Calculations on a surface Ru atom (bonded to 9 Ru, and to Mo of the adsorbate; level with the adsorbate-free surface's top heavy atom) beside reacted MoOCl4 (split into ClMoO (on Ru) and 3 × Cl (on Ru)) on bare (0001)-oriented ruthenium surface (coverage 0.99 per nm²) with r²SCAN+rVV10 (remark: other products may be lower) yield a d_min(Ru–Ru) of 2.61 Å, a Ru-Ru bond length (max) of 2.85 Å and a surface–adsorbate Ru–Mo bond length of 2.30 Å.